DFT results

compound	system	functional	remark	shortest bond from adsorbate O to surface In [Å]	largest change in C-O bond length on adsorption [Å]	largest change in C-C bond length on adsorption [Å]	largest change in C-H bond length on adsorption [Å]
acetylacetone (enol) adsorbed on fluorinated bixbyite In2O3(111), with 10.1 F per nm²	coverage 0.56 per nm², intact	r2SCAN+rVV10	one of several forms of this termination	2.26	0.029	-0.018	0.017